DFT results

[r²SCAN] GaAlSe3 [R3c, rhombohedral], neutral Ga vacancy, simulation box of 30 atoms: average nearest-neighbor outward relaxation at the defect site = -0.034 Å, maximum atomic displacement in the host lattice = 0.171 Å
[LDA] (11-20) HgPbO3 surface [R-3, rhombohedral], film 8.7 angstroms in thickness (remark: doubtful: it includes the strain energy of another functional's geometry): surface energy γ = 0.89 J/m^2